Relaxed structures from a DFT study of Ga on Si's site next to Ga on Si's site in SiC (P63mc)

They can include metastable forms and reference structures, such as a clean host or a free molecule. Learned potentials proposed many of the starting structures, and made any amorphous part.

A periodic cell (C200Ga2Si198, charge -1, net moment 1 μB), relaxed in HSE06:
400
Lattice="15.3638 0 0 -7.6819 13.3055 0 0 0 20.1123" pbc="T T T"
Si 0 0 0
Si 1.537 2.661 0
Si 7.681 2.662 -0.002
Si 3.073 5.322 0
Si 6.145 5.323 0
Si 9.217 5.323 -0.001
Si -4.611 7.983 -0.002
Si 4.609 7.983 0
Si 7.681 7.984 0
Si 6.146 10.644 0
C 0.002 -0.001 1.882
C 6.147 0 1.881
C 9.216 0.001 1.878
C -1.537 2.662 1.879
C 1.538 2.66 1.882
C 4.612 2.662 1.88
C 7.681 2.662 1.883
C 10.75 2.664 1.876
C 0.002 5.325 1.877
C 3.072 5.322 1.884
C 6.145 5.323 1.885
C 9.216 5.323 1.884
C 12.286 5.325 1.876
C -4.61 7.984 1.883
C -1.538 7.985 1.878
C 1.538 7.984 1.879
C 4.609 7.984 1.885
C 7.681 7.984 1.885
C -6.145 10.642 1.88
C -3.072 10.644 1.881
C 0 10.644 1.881
C 3.073 10.642 1.879
C 6.146 10.645 1.884
C -4.605 13.303 1.875
C 4.608 13.302 1.877
Si 0.001 1.773 2.516
Si 3.077 1.77 2.508
Si 6.146 1.774 2.513
Si 9.217 1.774 2.511
Si 12.284 1.773 2.501
Si -1.538 4.442 2.501
Si 1.535 4.433 2.516
Si 4.608 4.434 2.515
Si 7.681 4.436 2.515
Si 10.753 4.436 2.512
Si -3.074 7.097 2.511
Si 0 7.1 2.505
Si 3.072 7.095 2.515
Si 6.145 7.097 2.516
Si 9.217 7.097 2.515
Si -4.609 9.758 2.513
Si -1.536 9.757 2.511
Si 1.537 9.757 2.511
Si 4.61 9.758 2.515
Si 7.682 9.759 2.515
Si -6.14 12.417 2.508
Si -3.071 12.418 2.511
Si 0 12.418 2.511
Si 3.069 12.417 2.505
Si 6.147 12.421 2.516
C -0.001 1.775 4.401
C 3.084 1.766 4.388
C 6.148 1.772 4.402
C 9.214 1.774 4.402
C 12.274 1.77 4.378
C 1.534 4.432 4.405
C 4.608 4.433 4.406
C 7.68 4.436 4.406
C 10.751 4.437 4.403
C -1.541 4.453 4.378
C -3.075 7.1 4.402
C 0 7.107 4.387
C 3.072 7.095 4.406
C 6.145 7.097 4.407
C 9.217 7.098 4.406
C -4.606 9.756 4.402
C -1.535 9.758 4.401
C 1.537 9.757 4.402
C 4.61 9.758 4.406
C 7.683 9.76 4.406
C -6.133 12.413 4.388
C -3.066 12.414 4.4
C 0 12.417 4.401
C 3.063 12.413 4.387
C 6.147 12.422 4.405
Si 9.217 -0.001 5.025
Si 12.281 0 5.016
Si 1.547 2.648 5.031
Si 4.61 2.656 5.027
Si 7.68 2.66 5.027
Si 10.751 2.661 5.025
Si 13.811 2.671 4.988
Si -3.074 5.326 5.025
Si -0.005 5.331 5.016
Si 3.067 5.318 5.03
Si 6.142 5.322 5.029
Si 9.216 5.324 5.029
Si -4.609 7.985 5.027
Si -1.536 7.985 5.025
Si 1.535 7.983 5.024
Si 4.607 7.984 5.029
Si 7.681 7.987 5.029
Si -6.141 10.647 5.027
Si -3.07 10.643 5.026
Si 0.001 10.644 5.025
Si 3.072 10.646 5.024
Si 6.147 10.652 5.03
Si -7.665 13.303 5.031
Si -4.601 13.301 5.025
Si -1.534 13.304 5.026
C 13.7 2.735 6.809
C 9.201 0.001 6.911
C 1.628 2.597 6.877
C 4.63 2.657 6.913
C 7.678 2.662 6.913
C 10.724 2.665 6.912
C 3.069 5.315 6.916
C 6.142 5.323 6.914
C 9.21 5.327 6.915
C 12.272 5.347 6.912
C -0.019 5.42 6.867
C -4.612 7.986 6.913
C -1.545 7.998 6.911
C 1.537 7.99 6.911
C 4.609 7.984 6.914
C 7.679 7.986 6.914
C -6.132 10.629 6.913
C -3.066 10.64 6.912
C 0.001 10.644 6.911
C 3.068 10.64 6.911
C 6.15 10.651 6.916
C -7.581 13.258 6.877
C -4.571 13.283 6.911
C -1.529 13.302 6.912
C 4.514 13.273 6.867
Si 1.575 0.865 7.53
Si 4.621 0.882 7.539
Si 7.678 0.888 7.541
Si 10.741 0.888 7.538
Si 3.08 3.526 7.536
Si 6.147 3.548 7.542
Si 9.205 3.552 7.543
Si 12.256 3.569 7.539
Si -1.544 6.221 7.538
Si 1.53 6.205 7.541
Si 4.603 6.206 7.542
Si 7.675 6.213 7.542
Si 10.745 6.219 7.543
Si -3.075 8.874 7.541
Si -0.003 8.87 7.54
Si 3.074 8.87 7.543
Si 6.145 8.877 7.542
Si 9.219 8.869 7.542
Si -4.599 11.524 7.539
Si -1.534 11.53 7.54
Si 1.535 11.534 7.54
Si 4.609 11.539 7.541
Si 7.704 11.536 7.536
Ga 13.864 0.878 7.573
Ga 0.026 3.521 7.573
C 1.542 0.884 9.436
C 4.613 0.885 9.435
C 7.682 0.888 9.435
C 10.755 0.888 9.435
C 3.071 3.543 9.435
C 6.145 3.549 9.436
C 12.29 3.549 9.436
C 9.215 3.55 9.436
C -1.537 6.208 9.435
C 1.531 6.205 9.436
C 4.606 6.209 9.435
C 7.679 6.211 9.435
C 10.751 6.211 9.436
C -3.073 8.87 9.435
C -0.001 8.87 9.434
C 3.072 8.871 9.435
C 6.144 8.873 9.435
C 9.218 8.871 9.436
C -4.606 11.529 9.435
C -1.535 11.531 9.434
C 1.536 11.532 9.434
C 4.61 11.538 9.436
C 7.685 11.535 9.435
C 13.832 0.892 9.554
C -0.002 3.542 9.554
Si 0.001 0.008 10.075
Si 3.071 0.001 10.055
Si 6.146 0 10.055
Si 9.222 0.002 10.054
Si 12.298 0.01 10.074
Si -1.535 2.66 10.097
Si 1.531 2.656 10.075
Si 4.605 2.66 10.054
Si 7.681 2.662 10.055
Si 10.757 2.662 10.054
Si -3.072 5.32 10.054
Si -0.005 5.311 10.074
Si 3.067 5.316 10.052
Si 6.142 5.322 10.054
Si 9.216 5.323 10.055
Si -4.61 7.984 10.055
Si -1.536 7.979 10.054
Si 1.534 7.979 10.053
Si 4.608 7.984 10.054
Si 7.68 7.986 10.054
Si -6.146 10.648 10.054
Si -3.072 10.644 10.055
Si 0.001 10.644 10.054
Si 3.075 10.649 10.053
Si 6.148 10.652 10.052
C 6.147 -0.001 11.943
C 9.217 -0.001 11.944
C 4.61 2.659 11.944
C 7.681 2.661 11.943
C 10.753 2.661 11.945
C -3.073 5.324 11.945
C 3.071 5.321 11.942
C 6.144 5.322 11.942
C 9.217 5.323 11.943
C -4.609 7.984 11.943
C -1.536 7.984 11.944
C 1.536 7.984 11.943
C 4.608 7.984 11.942
C 7.681 7.984 11.942
C -6.143 10.644 11.944
C -3.071 10.644 11.943
C 0.001 10.644 11.942
C 3.072 10.645 11.943
C 6.146 10.647 11.942
C -4.605 13.303 11.947
C 1.546 2.654 11.965
C 13.816 2.668 11.985
C -0.001 5.333 11.964
C -7.671 13.301 11.965
C 4.599 13.301 11.964
Si -0.001 1.774 12.582
Si 3.076 1.771 12.579
Si 6.145 1.774 12.57
Si 9.218 1.774 12.57
Si 12.287 1.773 12.585
Si -1.537 4.439 12.585
Si 1.534 4.433 12.575
Si 4.607 4.434 12.569
Si 7.681 4.435 12.569
Si 10.755 4.435 12.57
Si -3.073 7.096 12.57
Si 0 7.099 12.578
Si 3.072 7.095 12.568
Si 6.145 7.097 12.569
Si 9.218 7.097 12.569
Si -4.609 9.758 12.57
Si -1.536 9.757 12.569
Si 1.537 9.757 12.568
Si 4.61 9.759 12.568
Si 7.682 9.76 12.569
Si -6.141 12.418 12.579
Si -3.072 12.418 12.57
Si 0.001 12.418 12.569
Si 3.07 12.417 12.578
Si 6.147 12.421 12.575
C 0 1.774 14.475
C 3.077 1.771 14.471
C 6.146 1.774 14.463
C 9.217 1.774 14.464
C 12.286 1.773 14.476
C -1.538 4.44 14.476
C 1.537 4.436 14.469
C 4.609 4.435 14.463
C 7.681 4.435 14.462
C 10.754 4.436 14.464
C -3.073 7.097 14.464
C 0 7.101 14.47
C 3.073 7.096 14.462
C 6.145 7.096 14.462
C 9.218 7.097 14.462
C -4.608 9.757 14.463
C -1.536 9.758 14.463
C 1.537 9.757 14.462
C 4.609 9.758 14.462
C 7.682 9.758 14.463
C -6.141 12.417 14.471
C -3.071 12.418 14.464
C 0 12.418 14.463
C 3.069 12.416 14.47
C 6.145 12.418 14.469
Si 0.001 -0.001 15.087
Si 6.146 0 15.082
Si 9.217 0 15.085
Si -1.538 2.662 15.088
Si 1.538 2.66 15.087
Si 4.61 2.661 15.085
Si 7.682 2.661 15.082
Si 10.753 2.661 15.087
Si -3.074 5.324 15.087
Si 0 5.325 15.087
Si 3.073 5.322 15.084
Si 6.145 5.322 15.082
Si 9.218 5.323 15.082
Si -4.609 7.984 15.082
Si -1.537 7.985 15.085
Si 1.537 7.984 15.084
Si 4.609 7.984 15.082
Si 7.681 7.984 15.082
Si -6.145 10.644 15.085
Si -3.072 10.644 15.083
Si 0 10.644 15.082
Si 3.072 10.644 15.084
Si 6.146 10.645 15.084
Si -4.607 13.304 15.088
Si 4.607 13.304 15.087
C 0.001 -0.001 16.973
C 3.074 -0.001 16.973
C 6.146 0 16.969
C 9.217 0 16.97
C 12.291 -0.001 16.973
C -1.537 2.662 16.973
C 1.538 2.661 16.973
C 4.61 2.662 16.971
C 7.681 2.662 16.969
C 10.752 2.662 16.972
C -3.075 5.324 16.972
C 0.001 5.323 16.973
C 3.074 5.323 16.97
C 6.145 5.323 16.969
C 9.217 5.323 16.969
C -4.61 7.984 16.969
C -1.537 7.984 16.97
C 1.537 7.984 16.97
C 4.61 7.983 16.969
C 7.681 7.983 16.969
C -6.146 10.643 16.971
C -3.073 10.644 16.969
C 0 10.644 16.968
C 3.073 10.643 16.97
C 6.146 10.643 16.97
Si 1.537 0.887 17.6
Si 4.61 0.888 17.598
Si 7.681 0.888 17.597
Si 10.754 0.887 17.598
Si 13.828 0.887 17.599
Si 0 3.548 17.599
Si 3.073 3.549 17.599
Si 6.146 3.549 17.598
Si 9.217 3.549 17.598
Si 12.29 3.549 17.599
Si -1.537 6.21 17.598
Si 1.538 6.21 17.598
Si 4.609 6.21 17.599
Si 7.681 6.21 17.598
Si 10.753 6.21 17.598
Si -3.074 8.87 17.597
Si 0 8.87 17.597
Si 3.074 8.87 17.598
Si 6.145 8.87 17.599
Si 9.218 8.87 17.598
Si -4.609 11.53 17.598
Si -1.536 11.531 17.597
Si 1.536 11.531 17.597
Si 4.609 11.53 17.598
Si 7.682 11.531 17.599
C 1.537 0.887 19.489
C 4.611 0.888 19.488
C 7.681 0.888 19.488
C 10.754 0.887 19.488
C 13.828 0.887 19.489
C 0.001 3.548 19.489
C 3.074 3.549 19.49
C 6.146 3.55 19.488
C 12.29 3.549 19.488
C 9.216 3.55 19.488
C -1.537 6.21 19.488
C 1.538 6.21 19.488
C 4.609 6.21 19.49
C 7.681 6.21 19.49
C 10.752 6.21 19.488
C -3.074 8.87 19.488
C 0 8.87 19.488
C 3.074 8.87 19.488
C 6.145 8.87 19.49
C 9.217 8.869 19.488
C -4.609 11.53 19.488
C -1.536 11.531 19.488
C 1.537 11.531 19.488
C 4.609 11.53 19.488
C 7.682 11.531 19.49
Si 3.074 -0.001 20.108
Si 6.146 0.001 20.11
Si 9.217 0.001 20.108
Si -1.536 2.661 20.11
Si 4.61 2.662 20.11
Si 10.752 2.663 20.108
Si 0.001 5.323 20.108
Si 12.289 5.323 20.108
Si -1.538 7.984 20.108
Si 1.538 7.983 20.109
Si -6.146 10.643 20.11
Si -3.073 10.644 20.11
Si 0 10.644 20.11
Si 3.073 10.643 20.109
Si 4.61 13.304 20.108

A periodic cell (C200Ga2Si198, charge -2), relaxed in HSE06:
400
Lattice="15.3638 0 0 -7.6819 13.3055 0 0 0 20.1123" pbc="T T T"
Si 0 0.001 0.003
Si 6.145 0.001 -0.002
Si 12.292 -0.001 0
Si -1.536 2.661 0.003
Si 1.536 2.661 0.003
Si 4.61 2.662 -0.001
Si 7.682 2.662 0
Si 10.754 2.662 -0.001
Si -3.074 5.322 -0.001
Si 0.001 5.322 0
Si 3.073 5.322 0.002
Si 6.145 5.323 0.001
Si 9.218 5.323 0.001
Si -4.61 7.983 0
Si 4.609 7.983 0.001
Si 7.682 7.983 0.001
Si -6.146 10.643 -0.001
Si -3.074 10.644 -0.002
Si 6.146 10.645 0.002
C 0.001 0 1.883
C 6.146 0 1.88
C 9.216 0.001 1.877
C -1.537 2.662 1.882
C 1.537 2.661 1.883
C 4.612 2.662 1.879
C 7.682 2.662 1.882
C 10.752 2.662 1.878
C -3.075 5.324 1.878
C 0.002 5.325 1.878
C 3.073 5.322 1.884
C 6.145 5.323 1.885
C 9.218 5.323 1.884
C -4.61 7.983 1.883
C -1.538 7.985 1.877
C 1.539 7.985 1.878
C 4.609 7.983 1.884
C 7.682 7.983 1.885
C -6.145 10.642 1.879
C -3.073 10.644 1.88
C 0 10.645 1.88
C 3.073 10.642 1.878
C 6.146 10.645 1.884
C -4.606 13.304 1.874
C 4.608 13.302 1.878
Si -0.001 1.775 2.526
Si 3.075 1.772 2.511
Si 6.146 1.774 2.514
Si 9.219 1.774 2.515
Si 12.288 1.771 2.515
Si -1.536 4.44 2.515
Si 1.534 4.434 2.522
Si 4.608 4.435 2.517
Si 7.682 4.435 2.517
Si 10.757 4.434 2.517
Si -3.072 7.096 2.515
Si 0 7.101 2.509
Si 3.072 7.096 2.517
Si 6.145 7.097 2.517
Si 9.219 7.096 2.517
Si -4.609 9.757 2.514
Si -1.537 9.757 2.513
Si 1.537 9.757 2.513
Si 4.609 9.759 2.517
Si 7.682 9.759 2.517
Si -6.142 12.418 2.511
Si -3.073 12.419 2.512
Si 0 12.419 2.513
Si 3.069 12.416 2.509
Si 6.146 12.421 2.522
C -0.001 1.775 4.406
C 3.084 1.767 4.388
C 6.148 1.774 4.402
C 9.215 1.773 4.402
C 12.279 1.767 4.386
C -1.536 4.449 4.386
C 1.535 4.435 4.406
C 4.609 4.435 4.406
C 7.682 4.435 4.406
C 10.755 4.435 4.405
C -3.073 7.1 4.402
C 0.001 7.111 4.385
C 3.072 7.097 4.405
C 6.145 7.097 4.406
C 9.218 7.097 4.406
C -4.607 9.756 4.403
C -1.537 9.76 4.4
C 1.535 9.758 4.4
C 4.609 9.758 4.405
C 7.682 9.758 4.406
C -6.134 12.413 4.388
C -3.068 12.416 4.399
C -0.003 12.418 4.4
C 3.06 12.411 4.385
C 6.145 12.42 4.406
Si 0.013 -0.001 5.039
Si 6.146 -0.001 5.026
Si 1.543 2.651 5.039
Si 4.608 2.657 5.029
Si 7.683 2.659 5.029
Si 10.759 2.656 5.032
Si 13.812 2.67 5.038
Si -3.066 5.322 5.032
Si -0.003 5.338 5.034
Si 3.066 5.319 5.033
Si 6.144 5.321 5.03
Si 9.221 5.321 5.03
Si -4.607 7.983 5.029
Si -1.535 7.986 5.026
Si 1.533 7.986 5.028
Si 4.607 7.985 5.03
Si 7.682 7.986 5.03
Si -6.142 10.647 5.029
Si -3.072 10.645 5.026
Si 0 10.645 5.025
Si 3.069 10.646 5.028
Si 6.145 10.652 5.033
Si -4.605 13.303 5.027
Si 1.535 13.303 5.026
Si 4.594 13.3 5.034
C 13.735 2.715 6.839
C 6.148 -0.001 6.912
C 1.628 2.605 6.88
C 4.63 2.661 6.914
C 7.68 2.662 6.914
C 10.733 2.66 6.915
C -3.083 5.342 6.915
C 3.071 5.321 6.916
C 6.145 5.323 6.915
C 9.215 5.324 6.915
C 0.005 5.443 6.875
C -4.611 7.984 6.914
C -1.546 8.003 6.911
C 1.546 8 6.913
C 4.61 7.983 6.915
C 7.681 7.983 6.915
C -6.135 10.627 6.914
C -3.071 10.643 6.912
C -0.002 10.646 6.911
C 3.063 10.628 6.913
C 6.146 10.646 6.916
C 4.507 13.241 6.875
C -7.588 13.254 6.88
C -4.578 13.288 6.911
C 1.514 13.304 6.911
Si 1.557 0.875 7.525
Si 4.615 0.885 7.537
Si 7.678 0.886 7.539
Si 10.749 0.874 7.53
Ga 13.817 0.889 7.54
Si 3.072 3.531 7.533
Si 6.149 3.547 7.54
Si 9.218 3.544 7.54
Si 12.293 3.547 7.523
Ga -0.007 3.556 7.54
Si -1.527 6.221 7.53
Si 1.524 6.222 7.531
Si 4.603 6.207 7.54
Si 7.681 6.21 7.541
Si 10.758 6.212 7.54
Si -3.074 8.874 7.539
Si 0 8.871 7.537
Si 3.07 8.872 7.539
Si 6.145 8.877 7.54
Si 9.221 8.868 7.54
Si -4.605 11.528 7.537
Si -1.536 11.531 7.538
Si 1.536 11.531 7.536
Si 4.592 11.536 7.531
Si 7.697 11.541 7.532
C 1.538 0.886 9.435
C 4.611 0.886 9.435
C 7.681 0.887 9.435
C 10.755 0.885 9.434
C 3.072 3.546 9.435
C 6.146 3.548 9.436
C 9.217 3.548 9.436
C 12.293 3.547 9.434
C -1.534 6.211 9.434
C 1.534 6.21 9.434
C 4.609 6.209 9.435
C 7.681 6.21 9.435
C 10.754 6.21 9.436
C -3.073 8.871 9.435
C 0 8.871 9.433
C 3.072 8.871 9.436
C 6.145 8.871 9.435
C 9.219 8.87 9.436
C -4.608 11.53 9.435
C -1.536 11.531 9.434
C 1.535 11.531 9.433
C 4.607 11.534 9.434
C 7.684 11.533 9.434
C 13.827 0.889 9.551
C -0.002 3.548 9.551
Si 10.764 2.66 10.046
Si -3.067 5.315 10.046
Si 3.066 5.318 10.047
Si 6.146 10.653 10.046
Si -0.007 0.011 10.063
Si 3.066 0.004 10.051
Si 6.145 0.001 10.052
Si 9.224 0.002 10.051
Si 12.302 0.008 10.066
Si -1.529 2.657 10.083
Si 1.524 2.662 10.064
Si 4.603 2.662 10.051
Si 7.683 2.662 10.052
Si -0.001 5.309 10.066
Si 6.144 5.322 10.052
Si 9.22 5.321 10.051
Si -4.609 7.982 10.052
Si -1.535 7.977 10.051
Si 1.535 7.979 10.051
Si 4.608 7.984 10.051
Si 7.681 7.985 10.052
Si -6.149 10.649 10.051
Si -3.074 10.645 10.052
Si 0.001 10.644 10.051
Si 3.076 10.648 10.051
C 6.146 -0.001 11.943
C 9.217 -0.001 11.944
C 4.61 2.66 11.944
C 7.682 2.661 11.943
C 10.754 2.66 11.943
C -3.072 5.324 11.943
C 3.072 5.322 11.942
C 6.145 5.322 11.942
C 9.218 5.322 11.942
C -4.609 7.984 11.943
C -1.536 7.985 11.943
C 1.536 7.985 11.944
C 4.609 7.984 11.942
C 7.682 7.984 11.942
C -6.144 10.644 11.944
C -3.072 10.644 11.943
C 0 10.645 11.942
C 3.071 10.644 11.944
C 6.145 10.646 11.942
C -4.606 13.304 11.945
C 1.546 2.655 11.962
C 13.817 2.667 11.982
C 0 5.336 11.963
C -7.671 13.3 11.962
C 4.597 13.299 11.963
Si -0.001 1.775 12.576
Si 3.074 1.772 12.576
Si 6.145 1.774 12.567
Si 9.22 1.774 12.567
Si 12.29 1.772 12.58
Si -1.535 4.437 12.58
Si 1.533 4.433 12.571
Si 4.607 4.434 12.567
Si 7.682 4.435 12.567
Si 10.758 4.433 12.566
Si -3.072 7.095 12.567
Si 0 7.099 12.576
Si 3.071 7.095 12.566
Si 6.145 7.097 12.567
Si 9.219 7.096 12.567
Si -4.61 9.757 12.567
Si -1.537 9.757 12.567
Si 1.537 9.757 12.567
Si 4.609 9.759 12.566
Si 7.681 9.76 12.566
Si -6.143 12.419 12.576
Si -3.073 12.419 12.568
Si 0 12.419 12.567
Si 3.071 12.417 12.576
Si 6.146 12.422 12.571
C 0.001 1.774 14.473
C 3.077 1.772 14.47
C 6.146 1.774 14.463
C 9.217 1.774 14.463
C 12.286 1.773 14.475
C -1.537 4.44 14.475
C 1.537 4.436 14.468
C 4.609 4.435 14.462
C 7.682 4.435 14.462
C 10.755 4.435 14.463
C -3.073 7.097 14.463
C 0 7.101 14.47
C 3.072 7.097 14.463
C 6.145 7.096 14.462
C 9.218 7.096 14.462
C -4.609 9.757 14.463
C -1.537 9.758 14.462
C 1.536 9.758 14.463
C 4.609 9.758 14.463
C 7.682 9.757 14.462
C -6.141 12.416 14.47
C -3.072 12.418 14.463
C -0.001 12.418 14.462
C 3.068 12.416 14.47
C 6.145 12.418 14.468
Si 0.001 0 15.085
Si 3.075 -0.001 15.086
Si 6.146 0 15.081
Si 9.217 0 15.084
Si 12.289 -0.001 15.086
Si -1.537 2.662 15.085
Si 1.537 2.661 15.085
Si 4.61 2.661 15.084
Si 7.682 2.661 15.081
Si 10.754 2.661 15.085
Si -3.073 5.323 15.085
Si 0 5.324 15.086
Si 3.072 5.322 15.083
Si 6.145 5.322 15.081
Si 9.219 5.322 15.081
Si -4.609 7.983 15.081
Si -1.537 7.985 15.084
Si 1.536 7.985 15.083
Si 4.609 7.984 15.081
Si 7.682 7.984 15.081
Si -6.145 10.644 15.084
Si -3.073 10.644 15.081
Si 0 10.645 15.081
Si 3.072 10.644 15.083
Si 6.145 10.645 15.083
C 0 -0.001 16.972
C 3.074 0 16.972
C 6.146 0 16.968
C 9.217 0.001 16.97
C 12.291 -0.001 16.972
C -1.537 2.661 16.972
C 1.537 2.661 16.972
C 4.61 2.662 16.97
C 7.682 2.662 16.968
C 10.753 2.662 16.971
C -3.075 5.323 16.971
C 0.001 5.323 16.972
C 3.074 5.323 16.97
C 6.146 5.323 16.968
C 9.217 5.323 16.968
C -4.61 7.983 16.968
C -1.537 7.984 16.97
C 1.537 7.984 16.97
C 4.61 7.983 16.968
C 7.682 7.983 16.968
C -6.146 10.643 16.97
C -3.073 10.644 16.968
C 0 10.645 16.968
C 3.073 10.643 16.97
C 6.146 10.643 16.97
Si 1.536 0.887 17.6
Si 4.61 0.888 17.598
Si 7.681 0.888 17.597
Si 10.755 0.887 17.599
Si 13.828 0.887 17.6
Si 0 3.548 17.6
Si 3.073 3.549 17.6
Si 6.146 3.549 17.598
Si 9.218 3.549 17.598
Si 12.291 3.548 17.6
Si -1.537 6.209 17.599
Si 1.537 6.209 17.599
Si 4.609 6.209 17.598
Si 7.682 6.209 17.598
Si 10.754 6.21 17.598
Si -3.074 8.87 17.597
Si 0 8.87 17.597
Si 3.074 8.87 17.598
Si 6.146 8.87 17.599
Si 9.218 8.87 17.598
Si -4.609 11.531 17.598
Si -1.537 11.532 17.597
Si 1.536 11.531 17.597
Si 4.61 11.531 17.599
Si 7.682 11.531 17.599
C 1.536 0.887 19.489
C 4.61 0.888 19.487
C 7.681 0.888 19.487
C 10.754 0.887 19.488
C 13.827 0.887 19.489
C 0 3.548 19.489
C 3.073 3.549 19.489
C 6.146 3.55 19.488
C 9.217 3.549 19.488
C 12.29 3.549 19.489
C -1.537 6.21 19.488
C 1.538 6.21 19.487
C 4.61 6.209 19.489
C 7.681 6.21 19.489
C 10.753 6.21 19.488
C -3.074 8.871 19.487
C 0 8.871 19.487
C 3.074 8.87 19.486
C 6.146 8.87 19.489
C 9.218 8.869 19.488
C -4.609 11.53 19.487
C -1.537 11.532 19.487
C 1.536 11.531 19.487
C 4.609 11.53 19.487
C 7.682 11.531 19.489
Si 3.073 0 20.109
Si 9.218 0.001 20.11
Si -1.538 7.983 20.11
Si 1.538 7.983 20.11
Si 0 10.644 20.11
Si 3.074 10.643 20.11
